Simulation summary

[GGA-PBEsol] Ni segregated at the Σ9 (114)[1-10] symmetric tilt grain boundary in bcc Mo, one solute atom per 0.84 nm² (remark: the same calculation in r2SCAN missed its lab check): solute segregation energy to the lowest-energy site from a substitutional site in bulk Mo (negative if bound) = -1.45 eV
[r²SCAN] Re at the Mo/TiN coincidence phase boundary, (110) plane of Mo against the N-terminated (111) plane of TiN, substituting for Mo 2.9 Å from the interface plane, one solute atom per 0.98 nm², matched at 14:13 surface cells, rotated by 0.8°, TiN strained by 0.2% and -2.7% (remark: not checked against measurements; an idealized interface, with no sites tried inside the TiN): impurity segregation energy with respect to the substitutional position in bulk Mo (negative = attractive) = -0.21 eV
[r²SCAN] Sn at the Mo/β-Si3N4 coincidence phase boundary, (110) plane of Mo against (0001) plane of β-Si3N4, substituting for Mo 1.1 Å from the interface plane, one solute atom per 1.05 nm², matched at 15:2 surface cells, rotated by 19.5°, Si3N4 strained by 3.6% and 1.5% (remark: not checked against measurements; an idealized interface, with no sites tried inside the Si3N4): impurity segregation energy with respect to the substitutional position in bulk Mo (negative = attractive) = -0.22 eV